cubic antiperovskite Ba$_3$SnO / r²SCAN / bulk modulus 41 GPa